## monoclinic Cu3 Ga8 Ge4 (space group C2, No. 5)
HSE06 hybrid DFT results
remark: doubtful: it includes the strain energy of another functional's geometry
ΔE_mix vs. P3121 CuGe4 and P3121 CuGa4: -38.70 meV atom⁻¹